r2SCAN+U run on CuCoTeO6 in #7 finished: mean Bader basin volume (Cu) = 7.4 Å³, mean Bader basin volume (Co) = 7.2 Å³, mean Bader basin volume (Te) = 8.6 Å³, mean Bader basin volume (O) = 11.1 Å³
r²SCAN run on YZr2Cu4Si4 in Immm finished: colour CIELAB (L*) = 76, colour CIELAB (a*) = 1, colour CIELAB (b*) = -1, colour CIELAB (C*) = 2
r²SCAN run on Eu3UO7 in #2 finished: energy of formation = -3.40 eV/atom
r²SCAN run on Ga4Al in #123 finished: mean Bader charge (Ga) = -0.23 e, mean Bader charge (Al) = 0.92 e